Computed values

PBE predicts that SrCd2Sb2 [P-3m1] has a density of states at the Fermi level of 0.026 states/eV per atom.
r2SCAN predicts that Nb3Co3Ge2Si [P-62m] (-3% biaxial strain in the (10-10) plane) has a net magnetic moment of 0.3 μB per atom.
PBEsol gives CdSn4SeTe4 [I4mm] a density of states within about 0.2 eV of the Fermi level of 0.122 states/eV per atom.
r2SCAN predicts that LaIrGe [I41md] (-1.6% uniaxial strain along [001]) has a calculated band gap of 0.0 eV. As measured, unstrained LaIrGe (tI12 (LaPtSi), I41md) has a band gap of 0 eV (a metal, no gap).